Calculated properties

- Fe₃Zn₄ (I4/mmm): r²SCAN formation energy per atom 0.0 eV per atom
- ScTiN₂ (R-3m): r²SCAN formation energy per atom -2.1 eV per atom
- BiNi₄O₈ (R-3m): r²SCAN formation energy per atom -1.0 eV per atom
- stannite copper cadmium tin sulfide: r²SCAN formation energy per atom -0.5 eV per atom
- Sr₂(O₂)F₂ (C2/m): r²SCAN+rVV10 formation energy per atom -3.2 eV per atom
- Ti₆GaC₄ (Cmcm): r²SCAN formation energy per atom -0.9 eV per atom
- YMn2GeC (Cmcm): r²SCAN formation energy per atom -0.5 eV per atom
- LiPrSb (Pnma): r²SCAN formation energy per atom -1.0 eV per atom
- Th₂SbN₂ (I4/mmm): r²SCAN formation energy per atom -1.8 eV per atom
- Na₂Mg(CO₃)₂ (R-3): r²SCAN formation energy per atom -2.0 eV per atom
- Cs₂KAsF₆ (Fm-3m): r²SCAN formation energy per atom -2.7 eV per atom
- Fe4Ir (I4/m): r²SCAN formation energy per atom -0.1 eV per atom